Calculated properties

Calculations on the ligand transfer O* + BF3 → O-BF2* + F*, which hands F to a top Hf atom (originally bonded to 6 O) on clean m-HfO2(-111) (lateral cell area of 1.31 nm²) with transition-state theory on ωB97M-V//r2SCAN+rVV10 (remark: not checked against measurements; a higher saddle may lie on the way; the saddle covers only a later part of the step) yield a log10 k_ads→TS (s⁻¹) at 150 °C, adsorbed state as reactant of 8.1, a log10 k_ads→TS (s⁻¹) at 250 °C, adsorbed state as reactant of 9.1 and a log10 k_ads→TS (s⁻¹) at 350 °C, adsorbed state as reactant of 9.8.
Calculations on the reaction SiHCl* → SiCl* + H* (decomposition of an adsorbed fragment; the group's H moves to a surface Ge atom that is bonded to its site) bridging neighbouring atoms of two dimers in one row (Ge and Ge) on Ge-terminated Si(001)-(2×1), clean apart from the reaction site, with Ge as the top atomic layer (2.36 nm² slab cell) with transition-state theory on RPBE//r2SCAN+rVV10 (remark: r2SCAN+rVV10 missed its lab check on barriers; a state with two lone dangling bonds may have a lower, spin-polarized form) yield a base-10 logarithm of the rate constant (s⁻¹) at 400 °C, with the start of the path as the reference state of 7.4, a base-10 logarithm of the rate constant (s⁻¹) at 600 °C, with the start of the path as the reference state of 8.8, a base-10 logarithm of the rate constant (s⁻¹) at 800 °C, with the start of the path as the reference state of 9.7 and a base-10 logarithm of the rate constant (s⁻¹) at 1000 °C, with the start of the path as the reference state of 10.3.
Calculations on the reaction SiH4(g) → SiH3* + H* (dissociative adsorption) at the two atoms of one dimer (bare Si and bare Si) on clean Si0.75Ge0.25(001)-2×1, strained to the lattice of Si (−1.0%) (2.36 nm² cell) with transition-state theory on HSE06-D3(BJ)//r2SCAN+rVV10 (remark: r2SCAN+rVV10 missed its lab check on barriers; one random arrangement of the alloy) yield a log10 k_ads→TS (k in s⁻¹) at 800 °C of 10.2 and a log10 k_ads→TS (k in s⁻¹) at 1000 °C of 10.5.
With transition-state theory on ωB97M-V//r2SCAN+rVV10, we obtain for the reaction N-WF5* + NH3 → N-WF4(NH2)* + HF (co-reactant's ligand exchange; following N-H* + WF6 → N-WF5* + HF; the grafted W is bonded to one N of the surface; one surface proton has also moved) on β-Si3N4(0001) surface with 6.0 NH2/nm² and 6.0 NH/nm² (1.50 nm² slab cell) (remark: r2SCAN+rVV10 missed its lab check on barriers; the products lie above the transition state) a log10 k_ads→TS (k in s⁻¹) at 300 °C of 2.9 and a log10 k_ads→TS (k in s⁻¹) at 400 °C of 4.0.
Calculations on the reaction O-SiH2(NHtBu)* → O-SiH2(NH2)* + Me2C=CH2 (alkene elimination; following O-H* + SiH2(NHtBu)2 → O-SiH2(NHtBu)* + tBuNH2; the grafted Si is bonded to one O of the surface) on α-cristobalite SiO2(101) with 4.9 single silanols per nm² (1.63 nm² cell) with transition-state theory on ωB97M-V//r2SCAN+rVV10 with a CCSD(T) cluster correction (remark: not checked against measurements) yield a log10 of the rate coefficient for crossing the barrier, in s⁻¹, at 100 °C of -15.7, a log10 of the rate coefficient for crossing the barrier, in s⁻¹, at 200 °C of -9.6, a log10 of the rate coefficient for crossing the barrier, in s⁻¹, at 300 °C of -5.6 and a log10 of the rate coefficient for crossing the barrier, in s⁻¹, at 400 °C of -2.8.
With transition-state theory on ωB97M-V//r2SCAN+rVV10, we obtain for the reaction N-H* + HfCl4 → N-HfCl3* + HCl (first ligand exchange) on silicon (100)-(2×1) surface passivated with one NH2 and one H per dimer, NH2 groups in a line on one side of the dimer row (1.18 nm² slab cell) (remark: r2SCAN+rVV10 missed its lab check on barriers; a higher saddle may lie on the way; the products lie above the transition state) a log10 k_ads→TS (k in s⁻¹) at 100 °C of -4.8, a log10 k_ads→TS (k in s⁻¹) at 200 °C of -1.1, a log10 k_ads→TS (k in s⁻¹) at 300 °C of 1.4 and a log10 k_ads→TS (k in s⁻¹) at 400 °C of 3.1.
Calculations on the reaction GaCH3(g) + NH2* → NH(GaH(CH3))* (insertion in a surface bond) at a surface Al atom on (0001) surface of AlN, hydrogen-terminated away from the reaction site (θ(H) = 3/4, H adsorbed on a neighbouring Al atom, in-plane cell area 1.00 nm²) with transition-state theory on HSE06-D3(BJ)//r2SCAN+rVV10 (remark: not checked against measurements; a higher saddle may lie on the way; an electron probably moves on adsorption; the surface has already gained unpaired spins; the surface rearranged as it relaxed) yield a log10 k_ads→TS (k in s⁻¹) at 1100 °C of 9.5, a log10 k_ads→TS (k in s⁻¹) at 1350 °C of 10.1 and a log10 k_ads→TS (k in s⁻¹) at 1600 °C of 10.5.
Calculations on the reaction CH3* + H* → CH4(g) (recombinative desorption) at two bonded surface atoms (Ga-CH3 and N-H) on In0.25Ga0.75N (10-10) surface, otherwise clean (1.39 nm² slab cell) with transition-state theory on rev-vdW-DF2//r2SCAN+rVV10 (remark: r2SCAN+rVV10 missed its lab check on barriers; one random arrangement of the alloy) yield a log10 of the rate coefficient for crossing the barrier, in s⁻¹, at 700 °C of 1.7, a log10 of the rate coefficient for crossing the barrier, in s⁻¹, at 900 °C of 3.6 and a log10 of the rate coefficient for crossing the barrier, in s⁻¹, at 1100 °C of 5.0.